Simulation summary

monoclinic CdZn3O2S2 (space group #5) (+1% biaxial strain in the (001) plane) was studied in HSE03, where its calculated smallest valence-to-conduction band gap at the same k-point equals 1.889 eV, its strain energy Es equals 1.186 meV atom⁻¹ and its average in-plane stress (tensile positive) equals 1.140 GPa.